Computed values

With r²SCAN+rVV10, we obtain for a surface Ge atom (bonded to 3 Ge, and to Cl of the adsorbate; 1.7 Å below the adsorbate-free surface's top heavy atom) beside reacted HCl (split into Cl (on Ge) and H2O (with OH from the slab, with no bond to the surface)) on OH/H-terminated Ge(100)-(2×1) (one of each per dimer, all OH on the same side of the dimer row) (adsorption density 0.78 nm⁻²) (remark: other products may be lower) a minimum bond distance r_min(Ge–Ge) of 2.44 Å, a longest Ge–Ge bond length of 2.50 Å and a Ge–Cl(ads) bond length of 2.23 Å.